Computed values

graphite (0001), one impact of a neutral 30 eV Ar atom, incidence: normal, impact parameters: 0.70 Å and 0.72 Å (two first-layer C atoms), slab temperature: 0 K, depth origin: topmost host atom, positive downward / r2SCAN molecular dynamics (remark: one trajectory, not a mean) / instantaneous depth of the bombarding particle 1.1 fs into the trajectory: -3.32 Å / instantaneous depth of the bombarding particle 6.5 fs into the trajectory: -2.67 Å / instantaneous depth of the bombarding particle 12 fs into the trajectory: -2.02 Å / instantaneous depth of the bombarding particle 18.1 fs into the trajectory: -1.39 Å / instantaneous depth of the bombarding particle 21.2 fs into the trajectory: -1.14 Å / instantaneous depth of the bombarding particle 38.4 fs into the trajectory: -0.73 Å
F/Si(100)-(2×1) (two F per dimer, one on each atom), one impact of a neutral 5 eV Cl atom, incident along the normal, on a line that passes 1.31 Å from Si 2.5 Å below the top and 0.63 Å from Si 3.9 Å below the top, slab at 0 K, depths below the host's highest atom, negative above it / r2SCAN molecular dynamics (remark: one trajectory, not a mean) / instantaneous depth of the bombarding particle 1.3 fs into the trajectory: -4.00 Å / instantaneous depth of the bombarding particle 13.2 fs into the trajectory: -3.37 Å / instantaneous depth of the bombarding particle 25.3 fs into the trajectory: -2.74 Å / instantaneous depth of the bombarding particle 37.6 fs into the trajectory: -2.11 Å / instantaneous depth of the bombarding particle 50.1 fs into the trajectory: -1.48 Å / instantaneous depth of the bombarding particle 62.2 fs into the trajectory: -0.85 Å
pristine tungsten (100) surface, one impact of a neutral 8 eV He atom, incidence: normal, impact parameters: 1.86 Å and 1.91 Å (two first-layer W atoms), slab temperature: 0 K, depth origin: topmost host atom, positive downward / r2SCAN molecular dynamics (remark: one trajectory, not a mean) / instantaneous depth of the bombarding particle 22.8 fs into the trajectory: 0.57 Å / instantaneous depth of the bombarding particle 26.6 fs into the trajectory: 0.69 Å / instantaneous depth of the bombarding particle 41.2 fs into the trajectory: -0.09 Å / instantaneous depth of the bombarding particle 49.7 fs into the trajectory: -1.38 Å / instantaneous depth of the bombarding particle 53.4 fs into the trajectory: -2.02 Å / instantaneous depth of the bombarding particle 60.7 fs into the trajectory: -3.29 Å
pristine platinum (111) surface, one impact of a neutral 14.3 eV Xe atom, θi = 45° from the normal, impact parameters b1 = 1.31 Å and b2 = 1.61 Å (both top-layer Pt), Ts = 0 K, depth = 0 at the topmost host atom, negative above / r2SCAN molecular dynamics (remark: one trajectory, not a mean) / instantaneous depth of the bombarding particle 1.3 fs into the trajectory: -4.23 Å / instantaneous depth of the bombarding particle 16.5 fs into the trajectory: -3.73 Å / instantaneous depth of the bombarding particle 30.6 fs into the trajectory: -3.27 Å / instantaneous depth of the bombarding particle 44.7 fs into the trajectory: -2.81 Å / instantaneous depth of the bombarding particle 59 fs into the trajectory: -2.35 Å / instantaneous depth of the bombarding particle 73.9 fs into the trajectory: -1.93 Å